- KWO3 (space group Pm-3m): r2SCAN meta-GGA ΔR between polarizations at 633 nm 0 points
- Li4Pd3Pt (space group P-6m2, no. 187): r2SCAN meta-GGA density ρ 8.24 g/cm³, energy relative to competing phases 4 meV atom⁻¹, cohesive energy E_c 3.50 eV/atom, DOS at E_F 0.29 per eV per atom
- AgTe2(11-21) surface (space group P-3m1, no. 164): r2SCAN+rVV10 WF 5.0 eV
- Ge2SeS (space group Pmc21): r2SCAN+D4 formation enthalpy -0.2 eV/atom